Computed values

An O atom (neighbours Ga at 1.84 Å (which has 3 O), Ga at 1.85 Å (4 O), Ga at 1.95 Å (4 O); 2.67 Å from the defect) at an O vacancy (charge +1; the missing O was bonded to 2 In and 1 Ga; nearest metals In at 1.6 Å, Ga at 1.9 Å, Zn at 2.5 Å, In at 2.8 Å and Ga at 3.0 Å) in a-InGaZnO4 (low density, 4.75 g/cc) was studied in r2SCAN (remark: not checked against measurements; a learned potential made the glass; this form is never the stable one in HSE06), where its A_iso(¹⁷O) equals -27.8 MHz, its principal value of A(¹⁷O) with the smallest magnitude equals -17.1 MHz, its intermediate-magnitude principal value of the ¹⁷O hyperfine tensor equals -17.5 MHz and its largest-magnitude principal value of the ¹⁷O hyperfine tensor equals -48.8 MHz.